- In5AlP5As (P3m1): r2SCAN lowest Γ-point phonon frequency excluding acoustic modes (imaginary reported as negative) 34.70 cm^-1, lattice thermal conductivity at 300 K, averaged over x, y and z 24.01 W m-1 K-1, in-plane (⊥ c) lattice thermal conductivity at 300 K 27.98 W m-1 K-1, isotopically pure lattice thermal conductivity κ<sub>pure</sub> at 300 K, averaged over x, y and z 24.09 W m-1 K-1
- ZnCaGe<sub>2</sub> (R-3m, no. 166): PBEsol lowest Γ-point phonon frequency excluding acoustic modes (imaginary reported as negative) 60.56 cm^-1
- Ca<sub>2</sub>SrBaS<sub>4</sub> (Cmmm, no. 65): r2SCAN average nearest-neighbor distance around Ca (CN = 6) 3.001 Å
- CdZn<sub>2</sub>Ge<sub>3</sub>As<sub>6</sub> (C2, no. 5): SevenNet-0 (machine-learned potential) ΔE<sub>f</sub> -0.1 eV/atom